Calculated properties

According to PET-MAD scaled to r2SCAN, in a cluster expansion on structures that the potential relaxed and DFT didn't, ThMgZn₂ in Fm3̄m (pair: Mg Zn) has a disordering temperature by a learned potential's cluster expansion, scaled to DFT of 3333 K, a share of antisites at 1000 K by a learned potential's cluster expansion, scaled to DFT of 0.7 % and an ordering energy by a learned potential's cluster expansion, scaled to DFT of 138 meV per atom.
At the PET-MAD scaled to r2SCAN, in a cluster expansion on structures that the potential relaxed and DFT didn't level, Na₂MgSi in P6₃/mmc (pair: Mg Na) shows a disordering temperature by a learned potential's cluster expansion, scaled to DFT of 1829 K, a share of antisites at 1000 K by a learned potential's cluster expansion, scaled to DFT of 6.2 % and an ordering energy by a learned potential's cluster expansion, scaled to DFT of 90 meV per atom.
At the PET-OMATPES scaled to r2SCAN, in a cluster expansion on structures that the potential relaxed and DFT didn't level, Ti₃O₂F₅ in Immm (pair: F O) (remark: or higher) shows a disordering temperature by a learned potential's cluster expansion, scaled to DFT of 4000 K and a temperature of full disorder by a learned potential's cluster expansion, scaled to DFT of 4000 K.